Calculated properties

Co₃MoNb₂Ti₂ (space group P4mm, No. 99), 2 + 2 superlattice by DFT (r2SCAN) → near-Fermi-level density of states (DOS, window half-width ≈ 0.4 eV) 0.640 states/eV per atom, spin polarization around the Fermi energy 36.03 %, maximum atom-resolved spin moment 1.566 μB
Al₃RhCoMo (space group Pmma, No. 51), 2 + 2 superlattice by DFT (PBEsol) (remark: doubtful: a reported test of magnetic order or of stability may not show what is said of it) → near-Fermi-level density of states (DOS, window half-width ≈ 0.4 eV) 0.562 states/eV per atom
ZrRh (space group Cmmm) by BEEF-vdW → E_f -0.77 eV atom⁻¹
Ag₂RhRuW₄ (space group Pmma, No. 51), 2 + 2 superlattice by DFT (PBEsol) → near-Fermi-level density of states (DOS, window half-width ≈ 0.4 eV) 0.739 states/eV per atom
PdRu (space group P-3m1), 4 + 4 superlattice by N12 → near-Fermi-level density of states (DOS, window half-width ≈ 0.4 eV) 1.270 states/eV per atom
Sr2LiCuP2 (space group Pmm2), 1 + 1 superlattice by PET-OMat-S (machine-learned potential) → E_f -0.85 eV atom⁻¹
ZnMgC (space group R-3m, No. 166), 2 + 2 superlattice by DFT (PBEsol) → density ρ 4.614 g/cc, ⟨d_NN⟩ 2.265 Å, unit cell dimension a 3.714 Å, unit cell dimension c 18.38 Å, average bond length from Mg to its 4 closest atoms 2.282 Å, average bond length from Zn to its 4 closest atoms 2.282 Å
ordered NbSe₀.₅S₀.₅ (space group Pmm2, No. 25), 1 + 1 superlattice by hybrid DFT (HSE06) → calculated VBM–CBM gap 0.00 eV
LiCuAl2S4 (space group I-4) by hybrid DFT (HSE06) → density ρ 2.748 g/cc, ⟨d_NN⟩ 2.287 Å, unit cell dimension a 5.424 Å, unit cell dimension c 10.38 Å, average bond length from S to its 4 closest atoms 2.317 Å
BaSrMg4Cu2In2 (space group P4mm), 2 + 2 superlattice by DFT (PBEsol) → density ρ 4.463 g/cc, ⟨d_NN⟩ 2.848 Å, unit cell dimension a 4.549 Å, unit cell dimension c 24.42 Å, average bond length from Ba to its 16 closest atoms 3.674 Å, average bond length from Sr to its 16 closest atoms 3.613 Å
LaGaSe2 (space group Pmn21) by MACE-MPA-0 (machine-learned potential) → E_f -1.38 eV atom⁻¹
MoV₂TiN₂ (space group Imm2, No. 44) by DFT (r2SCAN) → E_f -0.94 eV atom⁻¹
CoMoTi₂ (space group P4/mmm, No. 123) by PBEsol+DMFT → maximum dynamically screened moment of a d shell in the paramagnetic state 0.229 μB, maximum equal-time d-shell moment 1.750 μB, quasiparticle mass renormalisation 1.280
Ni₄PdFe (space group P-3m1, No. 164), 1 + 1 superlattice by DFT (LDA) → near-Fermi-level density of states (DOS, window half-width ≈ 0.4 eV) 1.411 states/eV per atom, spin polarization around the Fermi energy -50.08 %, maximum atom-resolved spin moment 2.532 μB
CrP (space group P63/mmc) by DFT (r2SCAN) → near-Fermi-level density of states (DOS, window half-width ≈ 0.4 eV) 0.532 states/eV per atom
CoScBC (space group Pmm2, No. 25), 1 + 1 superlattice by DFT (r2SCAN) → E_f -0.36 eV atom⁻¹
MnCr (space group P4/mmm), 3 + 3 superlattice by DFT (PBEsol) → calculated VBM–CBM gap 0.00 eV
ordered ZnSi₀.₅Ge₀.₅P₂ (space group Pm, No. 6), 1 + 1 superlattice by BEEF-vdW (remark: doubtful: it includes the strain energy of another functional's geometry) → E_f -0.16 eV atom⁻¹
Co₂TiAs₂ (space group P-3m1, No. 164) by mBEEF (remark: doubtful: it includes the strain energy of another functional's geometry) → E_f -0.47 eV atom⁻¹
MoCrAs₄ (space group P-6m2, No. 187), 1 + 1 superlattice by DFT (LDA) → E_f -0.10 eV atom⁻¹
Al₃Co₄Si (space group P4/mmm, No. 123) by DFT (PBEsol) → average volume per atom 11.0 Å^3/atom
Ag₂Ca (space group P6/mmm, No. 191) by DFT (PBEsol) → near-Fermi-level density of states (DOS, window half-width ≈ 0.4 eV) 0.395 states/eV per atom
Pd₂Zr₂Gd (space group I4/mmm, No. 139) by DFT (PBEsol) → near-Fermi-level density of states (DOS, window half-width ≈ 0.4 eV) 1.532 states/eV per atom, spin polarization around the Fermi energy -44.14 %, maximum atom-resolved spin moment 6.852 μB
germanium diselenide (space group P4₂/nmc, No. 137) by DFT (r2SCAN) → median optical transition energy 5.029 eV